Computed values

formula; case; theory; remark; share of the conduction band edge on Ge [%]; spin splitting of the conduction band edge (minority minus majority) [eV]
cubic BN (F-43m) doped with Ge on 1.56% of the N sites (1.3×10²¹ cm⁻³); neutral dopants in a periodic supercell, lattice constants fixed at the undoped r2SCAN values, 3m site symmetry, without SOC; TASK on r2SCAN geometries; "not checked against measurements; another form is close in energy, and other methods may prefer it"; 2.1; 0.023